DFT results

Task: estimate the HSE06 ΔSCF on r2SCAN geometries result for an O atom (neighbours Ga at 1.91 Å (which has 5 O), Zn at 1.94 Å (4 O), In at 2.07 Å (6 O)) in amorphous 2:1:2 indium-gallium-zinc oxide (sample 1, generated by quenching, no defect introduced) (remark: not checked against measurements; a learned potential made the glass).
Answer: core-level O 1s binding-energy shift (relative to its element's mean in the defect-free film) -0.23 eV

Task: estimate the PBEsol on rescaled r2SCAN geometries result for O bound to the N vacancy in TiN (Fm-3m) (O adjacent to 6 Ti) (remark: not checked against measurements).
Answer: binding energy of interstitial O to the vacancy (positive if they attract, without zero-point energy) 6.57 eV and binding energy of interstitial O to the vacancy (positive if they attract, with zero-point energy from r2SCAN) 6.63 eV